At the r²SCAN level, BaSiF$_6$ in R$\bar{3}$m, no. 166 shows a total magnetic moment per atom of 0.00 μ_B/atom.
According to r²SCAN, from the optical spectrum, Rh$_2$Ir in I4$_1$/amd, no. 141 has a free-carrier plasma frequency ω$_p$ of 8.56 eV.
At the r²SCAN+rVV10 level, the (211) surface plane of BiTe in Fm$\bar{3}$m, no. 225 shows a work function φ of 4.27 eV.
According to r²SCAN, the (101) surface plane of TaMo$_3$ in P4/mmm, no. 123 has a work function φ of 4.15 eV.
According to r²SCAN+rVV10, Sn2SbAs3 in P-3m1 has a bulk modulus K of 76 GPa.
At the r²SCAN+rVV10 level, the (310) surface plane of ordered InAs$_{0.2}$P$_{0.8}$ in Cmc2$_1$, no. 36 shows a surface energy σ of 0.74 J/m^2.
At the r²SCAN+rVV10 level, LiCrO$_2$ in Pnma, no. 62 shows a total magnetic moment per atom of 0.00 μ_B/atom.
According to r²SCAN, Ta$_3$Al$_3$C in Fd$\bar{3}$m, no. 227 has a heat of formation of -0.46 eV atom⁻¹.
According to r²SCAN, Sc$_3$Se$_3$S in I4$_1$32, no. 214 has an atomic volume of 22.0 Å^3/atom.
At the r²SCAN level, the (01$\bar{1}$1) surface plane of Fe$_8$Co$_3$Ni in P$\bar{3}$m1, no. 164 shows a surface energy σ of 2.61 J/m^2.
According to r²SCAN, BPd2PtTb in P4mm has a ρ$_{ph}$(300 K) along the best-conducting direction (r2SCAN) of 8.96 μΩ·cm.
According to HSE, RbTe$_2$O$_6$ in P6$_3$mc, no. 186 has a theoretical smallest direct gap of 3.39 eV.
According to r²SCAN, Re$_6$RuOs in P$\bar{6}$m2, no. 187 has a R(58.4 nm) from TDDFT of 48.0 %, a R(30.4 nm) from TDDFT of 0.38 %, a 1/α at 58.4 nm (TDDFT) of 3.9 nm and a 1/α at 30.4 nm (TDDFT) of 33.8 nm.
According to HSE, CuAlSi2N4 in Pc has a theoretical smallest direct gap of 4.00 eV.
At the r²SCAN+rVV10 level, AlSiSe$_3$ in P$\bar{3}$1m, no. 162 shows a total magnetic moment per atom of 0.00 μ_B/atom.
At the r²SCAN level, the (10$\bar{1}$) surface plane of Gd$_2$Fe$_3$Ni$_7$ in P2/m, no. 10 shows a surface energy σ of 1.92 J/m^2.